First-principles data

An O atom (neighbours In at 2.08 Å (which has 5 O), In at 2.09 Å (5 O), Zn at 2.13 Å (3 O), In at 2.45 Å (6 O); 3.12 Å from the defect) at an O vacancy holding two H (charge 0; as two H on metals; the missing O was bonded to 2 In and 2 Zn; nearest metals In at 2.1 Å, Zn at 2.3 Å, In at 2.4 Å, Zn at 2.6 Å and Zn at 3.7 Å) in amorphous In-Ga-Zn oxide (In:Ga:Zn = 5:1:3) was studied in HSE06 on r²SCAN geometries (remark: such values missed their lab check; a learned potential made the glass), where its quadrupole coupling C_Q of ¹⁷O equals 3.57 MHz and its field-gradient asymmetry η equals 0.23.

An O atom (bonded to 1 In and 2 Ga; 3.31 Å from the defect) at an O vacancy (charge +2; the missing O was bonded to 2 In and 2 Ga; nearest metals Ga at 2.2 Å, In at 2.4 Å, In at 2.5 Å, Ga at 3.0 Å and Ga at 3.3 Å) in amorphous InGaZnO_x (In/Ga/Zn molar ratio 2/3/1) was studied in LAK on r²SCAN geometries (remark: such values missed their lab check; a learned potential made the glass), where its quadrupole coupling C_Q of ¹⁷O equals 5.31 MHz.

Within optB88-vdW//rev-vdW-DF2, H elimination from adsorbed cyclo[C(CHCH₂)CHCHCHCH] to cyclo[C(CHCH)CHCHCHCH]* and H* on the NiSi(010) surface terminated by both Ni and Si (axes b < a < c) (remark: not checked against measurements) is found to have a reaction energy (each species adsorbed separately) of 0.59 eV.

Within r²SCAN, an O atom (bonded to 2 In and 1 Ga; 3.97 Å from the defect) at interstitial H (charge -1; as H on metal; nearest metals Ga at 1.6 Å, Ga at 2.9 Å, In at 2.9 Å, In at 3.0 Å and Ga at 3.2 Å) in amorphous indium-gallium oxide (3:1 In:Ga) (remark: not checked against measurements; a learned potential made the glass; usually not the lowest form at this charge; without the cell's charged background, about 0.2 eV higher per unit of positive charge; with the core hole its sign may differ) is found to have an initial-state O 1s binding-energy shift (relative to its element's mean in the defect-free film) of 0.03 eV and an initial-state O 1s binding-energy shift (relative to the same atom without the defect) of 0.03 eV.

O substituting for P (O_P) in ordered In₀.₅Al₀.₅P [P-4m2, No. 115] (with the pure elements as reservoirs) was studied in HSE (remark: not checked against measurements), where its formation energy with Fermi level in mid gap equals -1.25 eV, its most stable charge with Fermi level in mid gap equals -1 e, its formation energy with Fermi level at valence band top (charge +1) equals -2.30 eV and its formation energy with Fermi level at valence band top (charge -1) equals -0.11 eV.

Within HSE06 on r²SCAN+rVV10 geometries, antipolar orthorhombic (Pbca) ZrO2 with Zn on 3.12% of the cation sites and compensating vacancies on 1.56% of the O sites (clamped to the polar phase's (111) plane at 0% biaxial strain, in its own lowest orientation, one quasi-random Zr31ZnO63 cell) (remark: not checked against measurements) is found to have an energy relative to the polar Pca21 film of -0.9 meV per formula unit.

F substituting for C complexed with vanadium substituting for Si in 4H-SiC [P6₃mc, No. 186] (4H polytype, charge +2, spin 1, on the hexagonal site of C and the quasi-cubic site of Si, about C1 symmetry, nucleus: Si with 4 C at 1.87 to 1.90 Å, 3.14 Å from the atom with the most spin, mean of 2 alike) was studied in r²SCAN on HSE06 geometries (remark: the isotropic part lacks core polarization), where its isotropic ²⁹Si hyperfine coupling a equals -18.5 MHz and its axial ²⁹Si hyperfine coupling b (A∥ = a + 2b) equals -1.28 MHz.

Mn on Te's site in alpha-TeO2 [P41212] was studied in r²SCAN with HSE06 band edges (remark: less sure for a partly filled d or f shell; the host's gap may be too narrow; this method missed its lab check), where its transition level above valence band (+3/+2) equals 0.64 eV, its transition level below conduction band (+3/+2) equals 3.52 eV, its transition level above valence band (+2/0) equals 0.65 eV, its transition level below conduction band (+2/0) equals 3.51 eV, its transition level above valence band (0/-1) equals 1.53 eV and its transition level below conduction band (0/-1) equals 2.64 eV.

An H atom (neighbours In at 1.99 Å (which has 4 O), In at 2.02 Å (5 O), In at 2.17 Å (5 O); nearest O at 2.43 and 2.66 Å; H at 2.12 Å) at an O vacancy holding two H (charge 0; as two H on metals; the missing O was bonded to 4 In; nearest metals In at 2.0 Å, In at 2.2 Å, In at 2.3 Å, In at 2.4 Å and In at 3.3 Å) in In₂O₃ in the amorphous phase was studied in HSE06 on r²SCAN geometries (remark: such values missed their lab check, which had only other elements; a learned potential made the glass), where its quadrupole coupling C_Q of ²H equals -0.020 MHz and its field-gradient asymmetry η equals 0.89.

Y substituting for Al (Y_Al) in Al₂Pt [Fm-3m, No. 225] (rich limits set by the pure elements or spontaneous vacancies, ignoring other compounds) was studied in r²SCAN (remark: not checked against measurements; may not be converged with the cell's size), where its solution energy (Pt-rich, Y from bulk Y) equals -0.92 eV and its solution energy (Al-rich, Y from bulk Y) equals 0.53 eV.

Within RPBE on rescaled rev-vdW-DF2 geometries, Nb in place of one Pt atom 2.3 Å below the Pt(111) surface (remark: the same calculation in rev-vdW-DF2 missed its lab check on pure metals) is found to have a substitution energy (Nb taken from solid Nb, Pt returned to solid Pt) of -3.62 eV and a segregation energy (from the like site 4.6 Å deep, negative if this site is favored) of -0.29 eV.

the reaction Mo(CH2CHCH2)Cp(CO)2(g) + 7 H2(g) → Mo(s) + CH2CCH2(g) + 2 CO(g) + 5 CH4(g) was studied in ωB97M(2) with measured sublimation enthalpies (remark: the same calculation in ωB97M-V missed its lab check), where its reaction enthalpy at 298 K equals -2.60 eV.

Within r²SCAN, an O atom (bonded to 2 In and 2 Zn; 2.06 Å from the defect) at interstitial H (charge -1; as a hydroxyl; nearest metals In at 2.4 Å, In at 2.6 Å, Zn at 2.7 Å, Zn at 2.7 Å and In at 2.8 Å) in amorphous indium-zinc oxide (2:1 In:Zn) (remark: not checked against measurements; a learned potential made the glass; it may ionize in a larger cell; metals trap two of the electrons, and in HSE06 such forms are almost never as stable as charge +1; without the cell's charged background, about 0.2 eV higher per unit of positive charge; with the core hole its sign may differ) is found to have an initial-state O 1s binding-energy shift (relative to its element's mean in the defect-free film) of -0.01 eV and an initial-state O 1s binding-energy shift (relative to the same atom without the defect) of -0.01 eV.

The removal of one surface atom as H2O(g) on tetragonal SrTiO₃(001) surface with TiO₂ termination, bare to begin with, plus 5.0 adsorbed HF per nm² (1.21 nm² cell) was studied in r²SCAN+rVV10 (remark: not checked against measurements; a rebuilt layer, which a real surface needn't reach; an upper bound), where its removal energy (at the easiest site found, with any ligands taken from the surface) equals 1.42 eV.

substitutional aluminum (Al_Zr) near the interface in an amorphous ZrO₂-on-Al₂O₃ stack, both layers amorphous (0.7 Å into the amorphous ZrO2 from interface 1, at a site bonded to 7 O) was studied in TASK (remark: one site in one model; one charge is only metastable; includes a wider rearrangement of the stack; not converged with the cell's size; the same calculation in HSE06 missed its lab check), where its transition level above valence band of amorphous ZrO2 (0/-1) equals -0.18 eV.

Within r²SCAN, Mn substituting for Al (Mn_Al) in ordered Sc₀.₁₂₅Al₀.₈₇₅N [Cm, No. 8] (an ordered alloy, on the 2a site with 4 N neighbours at a mean 1.91 Å) is found to have a unpaired electrons (charge +2) of 2, a unpaired electrons (charge +1) of 3, a unpaired electrons (charge 0) of 4, a unpaired electrons (charge -1) of 5, a local moment on the Mn atom (charge +2, in its PAW sphere) of 1.96 μB and a local moment on the Mn atom (charge +1, in its PAW sphere) of 2.82 μB.

a single NbOBr₂ sheet adopting the NbOI₂ crystal structure (at -1% biaxial strain, in a form with no polar shift, on the polar form's lattice) was studied in DFT-LDA (remark: not checked against measurements; it has no polar well), where its energy relative to the polar form equals 0.0 meV per 8-atom cell.

Within r²SCAN, Nb substituting for Ta (Nb_Ta) in Ta₅N₆ [P6₃/mcm, No. 193] (the lowest of the inequivalent sites) is found to have a Bader charge of Nb of 1.66 e, a magnetic moment of Nb of 0 μB, a relaxation volume of 0.3 Å³ and a shortest Nb-N distance of 2.20 Å.

Br substituting for Se (Br_Se) in ordered Mg₀.₅Zn₀.₅Se [P-4m2, No. 115] (an ordered alloy) was studied in r²SCAN+rVV10 with HSE06 band edges + a hydrogenic model with r²SCAN's band mass (remark: the host's gap may be too narrow; this method missed its lab check), where its transition level above valence band (+1/0) equals 2.90 eV and its transition level below conduction band (+1/0) equals 0.04 eV.

Within rev-vdW-DF2, the surface reaction SiHCl₃_ad → SiHCl₂_ad + Cl_ad on Si-terminated NbSi₂(10-12) in the presence of 6.5 coadsorbed Br per nm² (1.53 nm² cell) (remark: this method missed its lab check on clean surfaces' barriers; the surface itself rearranges; the layer rearranges into a higher form than its reference, and a lower one may exist) is found to have an activation barrier from the adsorbed reactant of 2.79 eV, a reverse activation barrier from the separately adsorbed products of 2.10 eV and an energy of the transition state relative to the gas-phase reactant of 2.46 eV.

Within optB88-vdW//rev-vdW-DF2, CH₄ on Al-terminated Ni₂Al₃(10-11) (remark: the same calculation in rev-vdW-DF2 missed its lab check) is found to have an adsorption energy (negative if bound) of -0.16 eV.

gaseous Sb(OMe)2 (name: dimethoxoantimony) was studied in G0W0@ωB97X-D3(BJ)//ωB97X-D3(BJ) (remark: not checked against measurements), where its binding energy of occupied level 1 (counted from the highest, with levels of like energy grouped) equals 7.8 eV, its binding energy of occupied level 2 (counted from the highest, with levels of like energy grouped) equals 10.0 eV, its binding energy of occupied level 3 (counted from the highest, with levels of like energy grouped) equals 10.5 eV, its binding energy of occupied level 4 (counted from the highest, with levels of like energy grouped) equals 10.6 eV, its binding energy of occupied level 5 (counted from the highest, with levels of like energy grouped) equals 11.2 eV and its binding energy of occupied level 6 (counted from the highest, with levels of like energy grouped) equals 11.3 eV.

Within LAK on r²SCAN geometries, an H on metal at an O vacancy holding two H (charge +2) in amorphous In-Ga-Zn oxide (In:Ga:Zn = 1:4:1) (remark: such values missed their lab check, which had only other elements; a learned potential made the glass; some sites aren't minima in HSE06; some sites include a lasting rearrangement of the glass) is found to have a size of the quadrupole coupling C_Q of ²H (mean over 9 sites) of 0.073 MHz, a size of the quadrupole coupling C_Q of ²H (lowest of 9 sites) of 0.042 MHz, a size of the quadrupole coupling C_Q of ²H (highest of 9 sites) of 0.104 MHz, a scatter (1σ) of the size of the quadrupole coupling C_Q of ²H (over 9 sites) of 0.019 MHz, a size of the quadrupole coupling C_Q of ²H (mean over the 3 sites where it's bonded to 1 Ga) of 0.078 MHz and a size of the quadrupole coupling C_Q of ²H (mean over the 3 sites where it's bonded to 2 Ga) of 0.091 MHz.

a single Nb adatom at an A step (with a square microfacet) of Re(0001) was studied in transition-state theory on PBEsol with r²SCAN+rVV10's prefactor (remark: the same calculation in r2SCAN+rVV10 missed its lab check on barriers; the prefactor is assumed, and may be tenfold off), where its rate per path of descending the step by exchange (25 °C) equals 180 s⁻¹, its rate per path of descending the step by exchange (100 °C) equals 19000 s⁻¹, its rate per path of descending the step by exchange (250 °C) equals 4.1e+06 s⁻¹ and its rate per path of descending the step by exchange (400 °C) equals 8e+07 s⁻¹.

Within CCSD(T)//ωB97X-D3(BJ), the gas-phase reaction MoO(OH)Cl₃ + H₂O → MoO(OH)₂Cl₂ + HCl (remark: the same calculation in ωB97M-V missed its lab check on activation energies; its basis overbinds saddles with such heavy atoms, so the barrier is probably too low) is found to have an activation enthalpy at 298 K (from separated reactants, singlet path) of 0.7 kJ/mol.

Within r²SCAN ΔSCF on r²SCAN+rVV10 geometries, a C atom (in C6H17HfN2O; bonded to 3 H and N; 3.1 Å above the adsorbate-free surface's top heavy atom) of the adsorbed product of the step O-Hf(NEtMe)3* + H2O → O-Hf(NEtMe)2(OH)* + HNEtMe (earlier: Hf(NEtMe)4 binds at O-H and loses NEtMe as HNEtMe) on hydroxylated α-cristobalite SiO₂(101) (single silanols, 4.9 OH/nm²) (coverage 0.61 per nm²) (remark: not checked against measurements; the product may have lower forms) is found to have a core-level C 1s binding-energy shift (relative to C bonded to 3 H and N in gaseous Hf(NEtMe)4, a mean over 4 such atoms) of 0.28 eV, an initial-state part of the C 1s shift (relative to C bonded to 3 H and N in gaseous Hf(NEtMe)4, a mean over 4 such atoms) of 0.62 eV and a final-state (screening) part of the C 1s shift (relative to C bonded to 3 H and N in gaseous Hf(NEtMe)4, a mean over 4 such atoms) of -0.34 eV.

Cu(CH3C(O)CHC(CH2)O)(acac) adsorbed on Al/Cu-terminated θ-CuAl2(101) (acac: acetylacetonate) was studied in rev-vdW-DF2 (remark: some starts fell apart, so it may be short-lived), where its Cu-C bond length within the adsorbate equals 2.27 Å and its Cu-O bond length within the adsorbate equals 2.19 Å.

the aqueous cleavage of the Si-N bond of SiF3-NHCH3 (a cluster model of SiCN) by water (3 further explicit waters, in pure water, associative path) was studied in B3LYP-D4/C-PCM (remark: this method missed its lab check; ωB97M-V's Si-N barriers are far below those from measured etch rates), where its Gibbs energy rise at 25 °C (between the two points that set ωB97M-V's barrier) equals 53.2 kJ/mol.

the reaction Ru(C2H5)Cp(CO)2* → RuCp(CO)2* + C2H5* on Ru(10-15) precovered with 8.9 O per nm² (1.69 nm² cell) was studied in RPBE//rev-vdW-DF2 (remark: the layer rearranges into a higher form than its reference, and a lower one may exist; the layer has a lower arrangement that the search missed; the program warned about an electronic state; the search may have missed a lower arrangement of the layer), where its activation barrier from the adsorbed reactant equals 1.25 eV.

Within LAK on r²SCAN geometries, an O atom (bonded to 3 Ga; 2.73 Å from the defect) at an O vacancy with one H 2.1 Å away (charge -1; as H on metal; the missing O was bonded to 3 Ga; the metals nearest to the vacant site are Ga at 1.4 Å, Ga at 1.6 Å, Ga at 2.2 Å, Ga at 3.2 Å and Ga at 3.6 Å) in Ga₂O₃ in the amorphous phase (remark: such values missed their lab check; a learned potential made the glass; metals trap two of the electrons) is found to have a quadrupole coupling C_Q of ¹⁷O of 5.43 MHz.

gaseous NMe3 (name: trimethylamine) was studied in G0W0@ωB97X-D3(BJ)//ωB97X-D3(BJ), where its binding energy of occupied level 1 (counted from the highest, with levels of like energy grouped) equals 8.7 eV, its binding energy of occupied level 2 (counted from the highest, with levels of like energy grouped) equals 12.9 eV, its binding energy of occupied level 3 (counted from the highest, with levels of like energy grouped) equals 13.3 eV, its binding energy of occupied level 4 (counted from the highest, with levels of like energy grouped) equals 14.0 eV, its binding energy of occupied level 5 (counted from the highest, with levels of like energy grouped) equals 16.0 eV and its binding energy of occupied level 6 (counted from the highest, with levels of like energy grouped) equals 16.1 eV.

Within DD-PBE0 on HSE06 geometries, N substituting for P complexed with a vacancy on the P sublattice (N_P–V_P) in InP (charge 0, spin 1/2, about C1 symmetry, nucleus: In with 4 P at 2.56 to 2.57 Å, 4.27 Å from the atom with the most spin) (remark: this charge is never the stable one; the isotropic part lacks core polarization) is found to have an isotropic ¹¹⁵In hyperfine coupling a of 105 MHz and an axial ¹¹⁵In hyperfine coupling b (A∥ = a + 2b) of 4.83 MHz.